[r2SCAN] Nb₆Cr₂Sn (space group Imm2, No. 44), +1.5% biaxial strain in the (001) plane: theoretical band gap Eg = 0.0 eV
[r2SCAN] Y₃ScO₆ (space group R3, No. 146), -0.8% uniaxial strain along [0001]: theoretical band gap Eg = 5.1 eV
[HSE06] Sr₂Pd₃ZnGe₄ (space group P-4m2, No. 115), +0.5% uniaxial strain along [001]: theoretical band gap Eg = 0.0 eV
[HSE06] La2Co4SiGeN2 (space group Amm2), no spin: theoretical band gap Eg = 0.0 eV
[PBEsol+DMFT] Ni4Pt4Cu (space group I4/mmm), -1.5% biaxial strain in the (110) plane: theoretical band gap Eg = 0.0 eV
[evGW@r2SCAN] Cd3ZnSe4 (space group P-43m): theoretical band gap Eg = 1.8 eV
[HSE06] CaAuBi (space group P6₃mc, No. 186), +3% biaxial strain in the (0001) plane, other dimensions held: theoretical band gap Eg = 0.0 eV
[PBEsol] Li₂MgZnN₂ (space group R3m, No. 160): theoretical band gap Eg = 1.4 eV
[PBEsol+SOC] Ag₂MnSiSSe₃ (space group Cm, No. 8): theoretical band gap Eg = 0.4 eV
[sX-LDA] HfPtVS6 (space group P312): theoretical band gap Eg = 0.0 eV
[LDA] MgSiO3 (space group P21/c): theoretical band gap Eg = 4.8 eV; vs experimental value: MgSiO3 (enstatite, Pbca): band gap = 8.8 eV (300 K, normal-incidence specular reflectance)
[PBEsol] FePd2Mn5 (space group I4/mmm), at 1.5 GPa (remark: doubtful): theoretical band gap Eg = 0.0 eV